| crystal | case | functional | result |
|---|---|---|---|
| the second transition state in the aqueous cleavage of the B-O bond of BF2-OSi(OH)3 (a cluster model of borosilicate glass) by F⁻ with NH4⁺ | 3 further explicit waters, etchant at 1 mol/L, its parts already together, associative path; at this point: B-F forms, B-O breaks and H transfer | B3LYP-D4/C-PCM | B-O distance (bond to the leaving group) 2.569 Å; magnitude of the imaginary frequency 43 cm-1 |
| intermediate of the gas-phase ligand exchange Rh(acac)(cod) + BCl3 → Rh(cod)Cl + BCl2OC(CH3)(CHC(CH3)(O)) | singlet, with both the old and the new bonds; acac: acetylacetonate, cod: 1,5-cyclooctadiene | ωB97X-D3(BJ) | B-O distance (bond that the reaction forms) 1.47 Å; B-O Mayer bond order (bond that the reaction forms) 0.83 |
| second transition state in the aqueous cleavage of the B-O bond of B(OH)F-OSi(OH)3 (a cluster model of borosilicate glass) by HO2⁻ (keeping its O-O bond) | 3 further explicit waters, etchant at 1 mol/L, associative path; at this point: B-O breaks | B3LYP-D4/C-PCM | B-O distance (bond to the leaving group) 2.390 Å; magnitude of the imaginary frequency 86 cm-1 |